First-principles data

C5N4 in R3c, +2.25% shear strain between [1-100] and [11-20] by HSE06+D3 -> mean nearest-neighbour distance 1.185 angstrom, minimum first-shell distance around N 1.147 angstrom, maximum distance from N to its first-shell neighbors 1.148 angstrom
Ti2Cl3Br3 in Amm2, +3% biaxial strain in the (010) plane, other dimensions held by r²SCAN+D3(BJ) -> mean nearest-neighbour distance 2.468 angstrom, minimum first-shell distance around Br 2.519 angstrom, maximum distance from Br to its first-shell neighbors 2.602 angstrom
NbCoSe2 in P-4m2, tetragonal, +3.6% biaxial strain in (001), no Poisson relaxation by rVV10 -> mean nearest-neighbour distance 2.555 angstrom, minimum first-shell distance around Se 2.555 angstrom, maximum distance from Se to its first-shell neighbors 2.555 angstrom
ZnBr2, sheet by DFT (PBEsol) -> mean nearest-neighbour distance 2.599 angstrom, separation of the outermost nuclei along the surface normal 2.948 angstrom, lattice parameter a 3.708 angstrom, mean distance between the bromine site and the 3 closest atoms 2.599 angstrom
Zr2VS4Te2 in Cm, +1.5% shear strain between [010] and [001] by r²SCAN+D3(BJ) -> mean nearest-neighbour distance 2.546 angstrom, minimum first-shell distance around S 2.368 angstrom, maximum distance from S to its first-shell neighbors 2.567 angstrom
ordered HgS0.5Te0.5 in Pmc2_1, orthorhombic, in the unit cell of Cd2STe by DFT (PBEsol) -> mean nearest-neighbour distance 2.604 angstrom, mean distance between the mercury site and the 4 closest atoms 2.672 angstrom
GeSc2Se4, nanosheet by r²SCAN+rVV10 -> mean nearest-neighbour distance 2.626 angstrom, separation of the outermost nuclei along the surface normal 10.58 angstrom, lattice parameter a 3.809 angstrom, mean distance between the scandium site and the 6 closest atoms 2.714 angstrom
ordered LiSn0.5Ge0.5S2 in Cm, monoclinic, -1.5% biaxial strain in (100), no Poisson relaxation by HSE06 hybrid DFT -> mean nearest-neighbour distance 2.318 angstrom, minimum first-shell distance around Li 2.434 angstrom, maximum distance from Li to its first-shell neighbors 2.458 angstrom
Li2MnCl4 in I-42m, tetragonal, ++− spin pattern by DFT (PBEsol) -> mean nearest-neighbour distance 2.339 angstrom
TiRh7 in Fm-3m, cubic, +2% biaxial strain in (110), no Poisson relaxation by r2SCAN meta-GGA -> mean nearest-neighbour distance 2.693 angstrom, minimum first-shell distance around Ti 2.693 angstrom, maximum distance from Ti to its first-shell neighbors 2.747 angstrom
MgMnF6 in Fm-3m, spins up-down-up-down by DFT (PBEsol) -> mean nearest-neighbour distance 1.823 angstrom
Pb4SnS3Se2 in I4/mmm, +2% uniaxial strain along [110], other dimensions held by HSE06 hybrid DFT -> mean nearest-neighbour distance 2.948 angstrom, minimum first-shell distance around Sn 2.971 angstrom, maximum distance from Sn to its first-shell neighbors 3.072 angstrom
Sc3IrZn2 in I4/mmm, tetragonal, +2% biaxial strain in (001), no Poisson relaxation by r2SCAN meta-GGA -> mean nearest-neighbour distance 2.851 angstrom, minimum first-shell distance around Ir 2.829 angstrom, maximum distance from Ir to its first-shell neighbors 2.893 angstrom
YScAl6 in P4/mmm, tetragonal, in the unit cell of YScGa6 by r2SCAN meta-GGA -> mean nearest-neighbour distance 2.905 angstrom, mean distance between the aluminum site and the 12 closest atoms 2.943 angstrom
Zr2Cu3AgGe4 in C222, orthorhombic, in the unit cell of Zr2Cu3AgSi4 by r2SCAN meta-GGA -> mean nearest-neighbour distance 2.452 angstrom, mean distance between the germanium site and the 5 closest atoms 2.371 angstrom
In4Al3NAs6 in R3m, rhombohedral, in the unit cell of Ga4Al3NAs6 by r2SCAN meta-GGA -> mean nearest-neighbour distance 2.342 angstrom, mean first-shell distance at the In site 2.419 angstrom
PbHgTe2 in C2/m, monoclinic, -2.4% biaxial strain in (010), no Poisson relaxation by r2SCAN meta-GGA -> mean nearest-neighbour distance 2.976 angstrom, minimum first-shell distance around Te 2.922 angstrom, maximum distance from Te to its first-shell neighbors 3.221 angstrom
WNi2 in Cmcm, orthorhombic, +2% biaxial strain in (001), no Poisson relaxation by r2SCAN meta-GGA -> mean nearest-neighbour distance 2.541 angstrom, minimum first-shell distance around W 2.546 angstrom, maximum distance from W to its first-shell neighbors 2.656 angstrom
BClBrI in P2_1/m, monoclinic, +1% biaxial strain in (010), no Poisson relaxation by HSE06+D3 -> mean nearest-neighbour distance 1.867 angstrom, minimum first-shell distance around Cl 1.728 angstrom, maximum distance from Cl to its first-shell neighbors 1.728 angstrom
Hf6TiMnPd4 in I4mm, tetragonal, +1.5% shear, axes [110] and [001] by DFT (PBEsol) (remark: not the ground state) -> mean nearest-neighbour distance 2.753 angstrom, minimum first-shell distance around Ti 2.645 angstrom, maximum distance from Ti to its first-shell neighbors 3.386 angstrom
Ni3N2 in R-3c, rhombohedral, in the unit cell of Cr3N2 by DFT (PBEsol) -> mean nearest-neighbour distance 1.889 angstrom, mean distance between the nickel site and the 4 closest atoms 1.945 angstrom
MgScPt4Ga2 in Amm2, orthorhombic, in the unit cell of MgScPt4Si2 by r2SCAN meta-GGA -> mean nearest-neighbour distance 2.557 angstrom, mean first-shell distance at the Ga site 2.579 angstrom
HfAuAg4 in F-43m, on the lattice of HfAuCu4 by r2SCAN meta-GGA -> mean nearest-neighbour distance 2.573 angstrom, mean distance between the silver site and the 6 closest atoms 2.434 angstrom
87R-SiC, +2.4% biaxial strain in (0001), no Poisson relaxation by HSE06 hybrid DFT -> mean nearest-neighbour distance 1.897 angstrom, minimum first-shell distance around Si 1.895 angstrom, maximum distance from Si to its first-shell neighbors 1.920 angstrom
ScZn2Ga in Cmcm, orthorhombic, in the unit cell of YZn2Ga by r2SCAN meta-GGA -> mean nearest-neighbour distance 2.678 angstrom, mean distance between the scandium site and the 17 closest atoms 3.240 angstrom
ordered ScMn2Si0.5Ge0.5C in Amm2, orthorhombic, +2.25% shear, axes [100] and [001] by r2SCAN meta-GGA -> mean nearest-neighbour distance 2.052 angstrom, minimum first-shell distance around C 1.793 angstrom, maximum distance from C to its first-shell neighbors 1.805 angstrom
ordered KAl0.5Ga0.5S2 in C2, monoclinic, in the unit cell of Rb2AlGaS4 by DFT (PBEsol) -> mean nearest-neighbour distance 2.501 angstrom, mean distance between the potassium site and the 12 closest atoms 3.769 angstrom
BaAg2C2O6 in P-3, on the lattice of PbAg2C2O6 by r²SCAN+rVV10 -> mean nearest-neighbour distance 1.581 angstrom, mean distance between the barium site and the 6 closest atoms 2.596 angstrom
InGaAl4Sb4P2 in Cm, monoclinic, in the unit cell of InGaAl4Sb4As2 by HSE06 hybrid DFT -> mean nearest-neighbour distance 2.550 angstrom, mean distance between the phosphorus site and the 4 closest atoms 2.510 angstrom
HfV in Pm-3m, cubic, moments aligned ↑↑↓↓ by DFT (PBEsol) -> mean nearest-neighbour distance 2.824 angstrom
MnAg2Ga in P4/mmm, tetragonal, in the unit cell of MnCu2Ga by DFT (PBEsol) -> mean nearest-neighbour distance 2.544 angstrom, mean distance between the silver site and the 12 closest atoms 2.585 angstrom
Na4K2I5Cl in C2/m, monoclinic, +2.4% shear, axes [010] and [001] by HSE06 hybrid DFT -> mean nearest-neighbour distance 3.155 angstrom, minimum first-shell distance around K 3.089 angstrom, maximum distance from K to its first-shell neighbors 3.488 angstrom